zinc-blende GaP (F-43m, cubic), Ta incorporated on the Ga sublattice (Ta_Ga), charge 0, spin 1, about Td symmetry, nucleus: P with 3 Ga at 2.37 Å and 1 Ta at 2.42 Å, 2.42 Å from the atom with the most spin, mean of 4 alike / DD-PBE0 on HSE06 geometries (remark: the isotropic part lacks core polarization) / isotropic ³¹P hyperfine coupling a -45.9 MHz / axial ³¹P hyperfine coupling b (A∥ = a + 2b) -1.53 MHz